formula & space group & system & method & remark & result \\
\hline
gaseous In(SH)3 & - & name: tris(sulfanyl)indium & ωB97M-V//ωB97X-D3(BJ) & not checked against measurements & IP_vert 9.84 eV; adiabatic ionization energy 9.23 eV; E(neutral) − E(anion) with both at the neutral equilibrium geometry 0.21 eV; adiabatic electron affinity EA_ad 1.50 eV; VDE of the anion 2.56 eV \\
RuAl & Pm-3m & in shear on (123) along [11-1], other stresses relaxed & r²SCAN & - & linear-elastic shear modulus 103 GPa \\
rock salt zirconium(III) nitride & Fm$\bar{3}$m & F interstitial, in the lowest form on its migration path & r²SCAN & not checked against measurements & Ω$_{rel}$ 11.2 Å^3 \\
gas-phase reaction CH3C(O)OH + cyclo[OSiH2OSiH2OSiH2] → CH3C(O)OSiH2OSiH2OSiH2OH & - & second reactant: a molecular model of a siloxane ring of three Si; surface modeled: silica & PW6B95-D3(BJ)//ωB97X-D3(BJ) & not checked against measurements & ΔH of reaction at 298 K -21.9 kJ/mol \\
α-cristobalite SiO$_2$(101) with a single-silanol density of 4.9 nm⁻² & - & gain peak (mostly the C-O stretch of CO bonded to Mo; the 4th highest in wavenumber of 4 such) in the infrared difference spectrum (after less before, reacting groups only, field normal to the surface, 20 cm-1 line width) of the step Mo(CO)6 → Mo(CO)5* + CO, 1.6 nm² cell & r2SCAN+rVV10 & such values missed their lab check in r2SCAN+rVV10; the product may have lower forms & ω$_{harm}$ 1974 cm⁻¹ \\
bare TiN(100) & - & reaction Mo(NtBu)2(NMe2)2 → Mo(NtBu)2(NMe2)* + NMe2* (Mo(NtBu)2(NMe2)2 = bis(tert-butylimido)bis(dimethylamido)molybdenum) at a full inhibitor layer of trimethoxy(propyl)silane (bound by Si(nPr)(OMe)3 → SiC5H13O2* + CH3O*; 1.7 per nm²), less one molecule per cell,, 1.78 nm² cell, gas at 10 Pa & transition-state theory on optB88-vdW//r2SCAN+rVV10 & not checked against measurements; from a constrained structure, not a true saddle; with estimated vibrations & log10 of the site-normalised net rate (s⁻¹) at 150 °C, parallel reactions not considered -14.4; log10 of the site-normalised net rate (s⁻¹) at 250 °C, parallel reactions not considered -13.1; log10 of the site-normalised net rate (s⁻¹) at 350 °C, parallel reactions not considered -12.1 \\
Ta((CH3)3CN)(N(CH3)2)2N adsorbed on N-terminated ε-TaN(10-11) & - & - & rev-vdW-DF2 & - & sum of net atomic Bader charges over the adsorbate -1.01 e; work function change upon adsorption at one adsorbate per 1.96 nm² -0.60 eV; largest harmonic frequency of the adsorbed species 3062 cm⁻¹ \\
a-InGaZnO (In:Ga:Zn = 4:1:1) & - & O atom (bonded to 2 In, 1 Ga and 1 Zn at 2.05 to 2.23 Å), defect-free, quenched sample 4 & r2SCAN with semicore states & such values missed their lab check; a learned potential made the glass & ¹⁷O C_Q 1.66 MHz \\
a-InGaZnO (In:Ga:Zn = 1:2:1) & - & Ga atom (bonded to 4 O; 3.45 Å from the defect) at an O vacancy (charge +2; the missing O was bonded to 1 In and 2 Ga; nearest metals Ga at 2.1 Å, In at 2.4 Å, Ga at 2.5 Å, Ga at 3.2 Å and Ga at 3.4 Å) & HSE06 on r2SCAN geometries & such values missed their lab check; a learned potential made the glass & ⁷¹Ga C_Q 7.3 MHz \\
bare Si(100), with buckled dimers (p(2×2)) & - & one impact of a neutral 75 eV Ar atom, incident along the normal, aimed at a point 0.1 Å from the highest Si atom, on a line that passes 0.10 Å from Si at the top and 1.82 Å from Si 1.4 Å below the top, slab at 0 K, depths below the host's highest atom, negative above it & r2SCAN molecular dynamics & one trajectory, not a mean & substrate kinetic energy E$_k$ at 25.6 fs 67.61 eV; substrate kinetic energy E$_k$ at 48.5 fs 58.52 eV; substrate kinetic energy E$_k$ at 123 fs 9.91 eV; substrate kinetic energy E$_k$ at 207 fs 8.92 eV; substrate kinetic energy E$_k$ at 276 fs 9.72 eV; substrate kinetic energy E$_k$ at 333 fs 7.11 eV \\
ClF$_3$ on the hydroxylated (0001) surface of hexagonal La$_2$O$_3$ carrying 10.0 OH groups per nm² & - & coverage 0.83 per nm², intact & RPBE-D3//r2SCAN+rVV10 & not checked against measurements; one of several forms of this termination; the surface is metastable, as it has a lower form; at best metastable, as a reacted form is lower in r2SCAN+rVV10 & ΔE$_{ads}$ (negative means binding) -1.63 eV \\
gas-phase dissociation GeF4(NHMe2) → GeF3(NHMe2) + F & - & - & r2SCAN-D4//ωB97X-D3(BJ) & not checked against measurements & bond strength (BDE, 0 K) 5.22 eV \\
one Cr atom on free-standing monolayer 1H-TaS2 with one S vacancy in the upper face & - & where it lands from below & rev-vdW-DF2 & - & QTAIM charge of Cr 0.85 e; Hirshfeld magnetic moment of Cr 2.89 μ_B; M$_{tot}$ 3.6 μ_B; d$_{min}$(Cr–S) 2.22 Å; d$_{min}$(Cr–Ta) 2.83 Å \\
reaction Fe(PF$_3$)$_3$(g) → Fe(PF$_3$)$_2$(g) + PF$_3$(g) & - & - & PBE0-D3(BJ)//ωB97X-D3(BJ) & not checked against measurements & bond strength (BDE, 0 K) 1.65 eV \\
InGaZnO$_4$ with an amorphous structure & - & O atom (bonded to 2 In and 1 Ga; 3.11 Å from the defect) at an O vacancy holding one H (charge +1; as H on metal; the missing O was bonded to 1 In, 1 Ga and 2 Zn; nearest metals Ga at 2.0 Å, Zn at 2.2 Å, Zn at 2.4 Å, In at 3.0 Å and Ga at 3.1 Å) & r²SCAN & such values missed their lab check; a learned potential made the glass & ¹⁷O C_Q 4.03 MHz; electric-field-gradient (EFG) asymmetry η 0.29 \\
reaction MoH2Cp2* → MoH2(cyclo[CCHCHCHCH])(Cp)* + H* on Si-terminated tetragonal MoSi2(112) & - & - & r2SCAN+rVV10//rev-vdW-DF2 & this method puts whole depositions too far uphill & reaction energy E$_{rxn}$, non-interacting separate adsorbates -1.24 eV \\
a free-standing (-111) film of 8 cation layers cut from monoclinic (P21/c) HfO2 & - & with 4 H2O taken up on each face per 44 Å² cell & LDA on r2SCAN+rVV10 geometries & the same calculation in r2SCAN+rVV10 missed its lab check & γ$_{surf}$ (mean of both faces, relative to the crystal and free H2O at 0 K) -0.85 J/m²; ΔE$_{ads}$ per H$_2$O vs. the bare slab (exothermic if negative) -1.526 eV \\
dissociative ionization of gaseous PH(CF$_3$) by electron impact to give PH + CF$_3$⁺ + 2 e⁻ & - & - & PBE0-D3(BJ)//ωB97X-D3(BJ) & not checked against measurements & thermochemical onset at 0 K 11.83 eV \\
(001)-(2×1) surface of Si$_{0.75}$Ge$_{0.25}$ strained to silicon (−1.0%), hydrogen-terminated away from the reaction site & - & reaction SiH2Cl2(g) → SiH2Cl* + Cl* (dissociative adsorption; SiH2Cl goes to the Ge atom and Cl to the Si atom) at the two atoms of one dimer (bare Si and bare Ge), 2.36 nm² cell & r2SCAN+rVV10 & one random arrangement of the alloy & zero-point energy correction to the activation energy from the adsorbed state -0.01 eV; ZPE contribution to the saddle-point energy relative to the separated reactants 0.00 eV; zero-point vibrational contribution to ΔE$_{ads}$ in the pre-reaction state 0.01 eV; ΔE$_{ZPE}$ of the product state, referenced to the separated reactants 0.02 eV \\
SiHF* → SiH* + F* on Ir(211) & - & - & harmonic transition-state theory on optB88-vdW//rev-vdW-DF2 & the same calculation in rev-vdW-DF2 missed its lab check on barriers & log₁₀ of the forward rate constant k$_f$ (s⁻¹) at 200 °C 1.0; log₁₀ of the forward rate constant k$_f$ (s⁻¹) at 300 °C 3.0; log₁₀ of the forward rate constant k$_f$ (s⁻¹) at 400 °C 4.4; log10(k$_{rev}$/s⁻¹) at 300 °C, per site at unit coverages 4.0 \\
ZrBr$_2$ + Cl⁺ + 2e⁻ channel in the electron ionization of gas-phase ZrClBr$_2$ & - & - & PBE0-D3(BJ)//ωB97X-D3(BJ) & not checked against measurements & thermochemical onset at 0 K 18.16 eV \\
rutile-phase TiO$_2$ doped substitutionally with 1 B in place of Ti and interstitially with 1 H per 8 formula units & - & lowest arrangement found, stress-free, space group P1 & PBEsol & not checked against measurements & wavenumber of the lowest-lying optic mode at the Brillouin-zone centre (25-atom cell, no LO–TO splitting) 82 cm⁻¹; frequency of the hardest optical Γ mode in the 25-atom cell with no LO-TO correction 3099 cm⁻¹ \\
MoO(C$_2$H$_5$)Cl$_2$* + H* → MoOCl$_2$* + C$_2$H$_6$* step on the (110) surface of Mo & - & - & RPBE//rev-vdW-DF2 & the saddle is only one stage's, and another may be higher; DFT didn't follow the whole path & ΔE‡ from the separately adsorbed reactants 1.34 eV \\
elementary step SiCl$_3$F* → SiCl$_3$* + F* on the Ni-terminated (100) surface of δ-Ni$_2$Si (axes b < a < c) & - & - & harmonic transition-state theory on r2SCAN+rVV10//rev-vdW-DF2 & the same calculation in rev-vdW-DF2 missed its lab check on barriers; only an estimate, as no saddle converged & log₁₀ of the forward rate constant k$_f$ (s⁻¹) at 200 °C 1.4; log₁₀ of the forward rate constant k$_f$ (s⁻¹) at 300 °C 3.4; log₁₀ of the forward rate constant k$_f$ (s⁻¹) at 400 °C 4.8; log10(k$_{rev}$/s⁻¹) at 300 °C, per site at unit coverages 1.2; common logarithm of the reaction probability per molecule striking the surface from the gas at 300 °C -4.2 \\